DFT results

compound, case, method, remark, intensity-weighted average harmonic wavenumber [1/cm]
a-SiO₂ terminated by OH at an areal density of 4.1 nm⁻², "band of the bend of CH bonded to two C and Ru (the 3rd highest in wavenumber of 3 such; 5 modes per cell) at the reacting site before the step O-H* + O-Ru(EtCp)* → (O)2Ru* + EtCpH (earlier: Ru(EtCp)(dmpd) binds at O-H and loses dmpd as Hdmpd; dmpd = 2,4-dimethylpentadienyl), lateral cell size 1.5 nm²", DFT-PBEsol, "such values missed their lab check in r2SCAN+rVV10; one small patch, and a learned potential made the glass", 832